Calculated properties

## ordered In0.5Ga0.5N [Cm]
PET-OMAD-S (machine-learned potential) results
energy of formation: -0.26 eV per atom

## Pb3SiSe [P3m1]
GGA-PBE results
remark: without LO-TO splitting
top optical phonon: 207 cm⁻¹

## Na2SO [P-6m2], at 5 gigapascals
GGA-PBE results
lattice constant a: 4.037 Å
lattice constant c: 8.952 Å
density: 2.472 g/cm³
mean distance to the nearest neighbour: 2.211 Å
mean distance from the S site to its 7 nearest neighbours: 2.590 Å

## WZrS4, two-dimensional crystal, -1% in-plane uniaxial strain perpendicular to the shortest lattice vector
GGA-PBEsol results
work function: 6.09 eV

## ordered In0.75Ga0.25P [Cm], +1.5% (001) biaxial strain
GGA-PBE results
volume: 25.4 Å³ per atom

## PbBr2 (plumbous bromide), two-dimensional crystal
optB88-vdW results
mean electron mass: 0.37 electron masses

## Cu2SnS3 (dicopper tin trisulfide) [Cm], ordered variant in Cm
LAK results
remark: doubtful: it includes the strain energy of another functional's geometry
energy relative to the Cc order: 79.46 meV/atom

## Mg10AlAs [Amm2], uniaxial strain ∥ [010]: +2.4%
GGA-PBEsol results
density of states within about 0.4 eV of the Fermi level: 0.396 states/eV per atom
uniaxial stress, positive in tension: 1.155 GPa